| formula | space group | method | result |
|---|---|---|---|
| Pb2Li4S5O | Cm, monoclinic | HSE | mean electron mass 0.34 electron masses |
| Lu3C2 | P-3m1, trigonal | GGA-PBEsol | bulk modulus 62 GPa |
| TlNaKPO4 | I-4, tetragonal | DFT-LDA | mean electron mass 0.78 electron masses |
| Hg2Cd3S3Se2 | Imm2 | mBJ | hole mass (harmonic mean over directions) 0.423 m_e |